Calculated properties

Task: estimate the r²SCAN result for interstitial F at the metastable form of the coincidence interface of C54 TiSi2(001) with N-terminated wurtzite AlN(000-1) (solute density one per 0.79 nm², 4:9 coincidence cell, 0.1° rotation, AlN strained by 2.5% and 1.9%, cell setting with a shortest and c longest) (remark: not checked against measurements; an idealized interface, with no sites tried inside the AlN; the clean interface may be only metastable; a lower, rearranged form on a fracture surface isn't counted; the conductor would break within itself first).
Answer: free-surface segregation energy from an interstitial site in bulk TiSi2 (negative if bound) (solute on the TiSi2 fracture surface) -4.74 eV

Task: estimate the r²SCAN result for interstitial C at the metastable form of the coincidence interface of C54 TiSi2(001) with N-terminated TiN(111) (solute density one per 1.38 nm², 7:19 coincidence cell, 4.2° rotation, TiN strained by -3.1% and -3.6%, cell setting with a shortest and c longest) (remark: not checked against measurements; an idealized interface, with no sites tried inside the TiN; the clean interface may be only metastable; the fracture surfaces are metastable; the host has moments that may be an artifact; the conductor would break within itself first).
Answer: free-surface segregation energy from an interstitial site in bulk TiSi2 (negative if bound) (solute on the TiSi2 fracture surface) -2.14 eV